First-principles data

FePd2Cu (P4/mmm), neutral Pd vacancy, 32-atom cell; HISS; N(E) within ~0.4 eV of EF: 0.240 states/eV per atom; spin polarization near EF: -27.35 %; net spin magnetic moment per cell: 30.29 Bohr magnetons; max. atomic spin moment ms: 3.533 Bohr magnetons